* NbOI2-structured monolayer NbOCl2, at +2% strain along the halogen-bridged axis with the other axis held, in a form with no polar shift, on the polar form's lattice: LDA (remark: not checked against measurements) ΔE relative to the polar phase 2.33 meV per 8-atom cell